Task: estimate the LAK result for ZrTiN2 in R-3m (remark: doubtful: it includes the strain energy of another functional's geometry).
Answer: ΔE_f -1.77 eV per atom

Q: What does MACE-MPA-0 (machine-learned potential) give for CdSiCS in P3m1?
A: The ΔE_f is 0.13 eV per atom.